Calculated properties

the reaction Al(C2H5)(acac)* → Al(C2H5)* + acac* on Al-terminated NiAl(100), acac: acetylacetonate
functional: rev-vdW-DF2
remark: this method puts whole depositions too far uphill
energy of reaction with all species adsorbed separately: 0.06 eV

amorphous multicomponent oxide with In, Ga and Zn cations in a mole ratio of 1:2:1, Zn atom (bonded to 4 O at 1.94 to 2.09 Å), defect-free, quenched sample 5
functional: HSE06 on r2SCAN geometries
remark: such values missed their lab check; a learned potential made the glass
nuclear quadrupole coupling constant C_Q of ⁶⁷Zn: -19.3 MHz

GaN(0001) with 0.75 ML Cl (relative to top-layer Ga), top Ga atom (originally bonded to 3 N and 2 Cl) carrying 2 SCH3 (the surface has 2 Cl fewer), 1.05 nm² cell
functional: r2SCAN+rVV10
remark: a state may be metastable; the polar slab has an unscreened field
Bader charge of the Ga atom: 1.60 e
total net charge on the ligands (Bader): -0.72 e
Δz(Ga), outward positive: -0.05 Å
shortest Ga–surface bond length: 1.95 Å
number of bonds still linking the Ga atom to the surface: 3

amorphous In-Ga-Zn oxide (In:Ga:Zn = 4:1:1), O atom (bonded to 3 In and 1 Zn at 2.02 to 2.39 Å), defect-free, quenched sample 6
functional: r2SCAN
remark: such values missed their lab check; a learned potential made the glass
¹⁷O quadrupolar coupling constant C_Q: -3.30 MHz
η (EFG): 0.68

an extra W atom in amorphous TiB2, relaxed from the largest voids, mean over sites
functional: RPBE on r2SCAN geometries
remark: not checked against measurements; a learned potential made the glass; the glass settled further at some sites; an estimate, as the glass settled further at some sites
solution energy relative to bulk W: -0.21 eV

4H-SiC, complex of Mg replacing Si and Ga replacing Si, 4H polytype, charge -1, spin 1, on the hexagonal site of Si and the quasi-cubic site of Si, about C1 symmetry, nucleus: Si with 4 C at 1.85 to 1.89 Å, 3.76 Å from the atom with the most spin
functional: HSE06
remark: the ground state is unsure; the isotropic part lacks core polarization
²⁹Si Fermi contact term: 15.0 MHz
axial spin-dipolar term b of the ²⁹Si A-tensor (A∥ = a_iso + 2b): 0.33 MHz

bare Cu(100), surface Cu atom (bonded to 8 Cu, and to C and In of the adsorbate; 0.2 Å above the adsorbate-free surface's top heavy atom; one of 2 alike) beside reacted InMe3 (split into CH3In (on Cu) and 2 × CH3 (on Cu)), coverage 0.99 per nm²
functional: r2SCAN on r2SCAN+rVV10 geometries
remark: other products may be lower
net Bader charge of the copper atom in the ground state: 0.14 e
final-state Bader charge of Cu, including the core-hole charge: 0.63 e

wurtzite AlN with 16.7% Mg and 16.7% Si on the cation sublattice, (0001) film at -3% biaxial strain, one quasi-random Al32Mg8Si8N48 cell, lowest unconstrained path found for polarization reversal in 48 formula units
functional: HSE06 on r2SCAN+rVV10 geometries
computed energy gap (at the transition state): 3.79 eV

the reaction Rh(MeCp)* → Rh(cyclo[C(CH2)CHCHCHCH])* + H* on Rh(111)
functional: harmonic transition-state theory on r2SCAN+rVV10//rev-vdW-DF2
remark: the same calculation in rev-vdW-DF2 missed its lab check on barriers; an adsorbate's ring lies on the surface, and has nearly left its metal; the slab's lower magnetic state isn't used
log10 of the backward rate constant in site⁻¹ s⁻¹ at 300 °C and unit coverages: 2.8

wurtzite ZnO in P63mc, N on O's site next to interstitial Zn, charge +1, C1 symmetry, local vibrational mode: the highest of 3 found about its light atoms, mainly a stretch of Zn-N
functional: r2SCAN
fraction of the mode's kinetic energy localized on the defect's N atom: 0.82
kinetic energy distribution (KED) fraction for one zinc atom 1.93 Å from the defect's nitrogen: 0.07
tilt of the defect N atom's oscillation direction away from the c-axis: 70 °

RhSi in Pnma, Ag on Si's site
functional: optB86b-vdW on r2SCAN geometries
remark: not checked against measurements
solution energy of Ag relative to bulk Ag and bulk Si: 3.27 eV

AlN (P63mc) with P on 2.78% of the N sites (1.3×10²¹ cm⁻³), periodic array of neutral dopants, at the undoped r2SCAN lattice, no spin-orbit coupling
functional: TASK on r2SCAN geometries
remark: not checked against measurements; the valence band edge is ill-defined
energy of the lowest VBM-derived level in the doped crystal relative to the undoped VBM: -0.233 eV
weight of the lowest split VBM level in the spectral function: 64 %
doping-induced shift of the second-lowest VBM-derived level: 0.541 eV
spectral weight (SW) of the second lowest of the levels split from the top of the valence band: 33 %